Calculated properties

formula; space group; case; method; result
GeMg2N4Si; Pc; -; GGA-PBEsol; "hole conductivity effective mass (directional harmonic mean) 1.535 m0; shear modulus (VRH average) 92.88 GPa; isotropic Young's modulus in the Voigt–Reuss–Hill (VRH) scheme 234.9 GPa"
Na7LiSe4; P-43m; -; r2SCAN+D3(BJ); "hole conductivity effective mass (directional harmonic mean) 0.857 m0; shear modulus (VRH average) 16.57 GPa; isotropic Young's modulus in the Voigt–Reuss–Hill (VRH) scheme 41.73 GPa; maximum zone-centre phonon frequency ω_max of the modelled cell 274.5 cm⁻¹; mixing energy relative to Li2Se and Na2Se in the Fm-3m structure 19.86 meV/atom; Poisson's ratio (Voigt–Reuss–Hill average) 0.259"
ordered In0.5Ga0.5S; R3m; two-dimensional (2D) nanosheet, 3-layer stack; PBE+D3(BJ); hole conductivity effective mass (directional harmonic mean) 3.081 m0
AsS3Sb; C2/m; -; rVV10; "hole conductivity effective mass (directional harmonic mean) 1.171 m0; shear modulus (VRH average) 10.35 GPa; isotropic Young's modulus in the Voigt–Reuss–Hill (VRH) scheme 27.27 GPa; maximum zone-centre phonon frequency ω_max of the modelled cell 323.0 cm⁻¹; Poisson's ratio (Voigt–Reuss–Hill average) 0.317"